According to r2SCAN+U, Na2Mn2Cl3F3 (R32) has a Mn–F nearest-neighbor distance of 2.17 angstrom, a Na–F nearest-neighbor distance of 2.40 angstrom and a Mn–Cl nearest-neighbor distance of 2.46 angstrom.